compound; symmetry; system; theory; remark; result
ClCoS; C2/m; in the VSCl lattice; MVS; -; calculated energy band gap 1.0 eV
HfS₆SnZr; P3m1; -; LDA; -; calculated minimum direct band gap 1.382 eV
CaGa₂P₄Sr₂; P1; +0.5% strain applied along the [100] axis; r2SCAN; -; harmonic mean of the directional hole effective masses 0.352 m₀
NbSe₆Sn₂; C2/m; -; HSE06+D3(BJ); doubtful: it includes the strain energy of another functional's geometry; formation energy -0.5 eV atom⁻¹
MnFeF6; R-3; on the lattice of MnNiF6; BLYP; -; magnetic moment 0.9 Bohr magnetons per atom
Nb5Mo; Cmmm; at 16 GPa; r2SCAN; -; DOS near E_F (about ±0.2 eV) 1.074 states/eV per atom
GaVZn; P6₃/mmc; pressurized to 3 GPa; PBEsol+D3(BJ)-ATM; -; mean atomic volume 13 A^3/atom
Xe; P63/mmc; -; LAK; -; median energy of optical excitations 10.58 eV
Bi₂Cs₂Lu₂S; I4/mmm; +0.8% strain applied along the [100] axis; r2SCAN; -; "c-axis lattice parameter 19.81 Å; volumetric mass density 6.619 g cm⁻³; mean nearest-neighbour distance 3.072 Å; shortest S–X distance (X in the first shell) 2.585 Å; longest S–X distance (X = first-shell neighbor) 2.610 Å; average Poisson strain -0.154 %"
C₃Ge₃Pb₂; P-6m2; -; LDA; doubtful: it includes the strain energy of another functional's geometry; formation energy 2.1 eV atom⁻¹
Ga₂SnTe; I-42d; -; LDA; -; calculated energy band gap 0.0 eV
NiP₂U; P4/nmm; -; PET-OMat-S (machine-learned potential); -; formation energy -0.8 eV atom⁻¹